{"formula": "Rb₂ZrBr₆", "sg": "I4/m, no. 87", "case": "barium substituting for rubidium (BaRb), 1/8 substitution", "xc": "DFT-PBEsol", "total spin magnetic moment of the cell [μB]": 1, "largest local spin magnetic moment μ_spin [μB]": 0.168}